DFT results

Within HSE06, zincblende BeTe is found to have a calculated E<sub>g</sub> of 2.7 eV. In experiments on it, the band gap is 2.8 eV.
Co<sub>3</sub>Ni<sub>2</sub> (C2/m) was studied in LDA, where its average DOS within approximately ±0.2 eV of the Fermi level equals 1.072 states/eV per atom, its spin polarisation near the Fermi level equals -68.90 % and its largest local spin magnetic moment μ<sub>spin</sub> equals 1.601 μB.
Within PBEsol, half-Heusler LiZnAs is found to have a K<sub>0</sub> of 60 GPa.
Within r2SCAN, Y2InO (R-3m) is found to have an in-plane ρλ product of 15.89 10⁻¹⁶ Ω m² and a ρλ along the c-axis of 37.68 10⁻¹⁶ Ω m².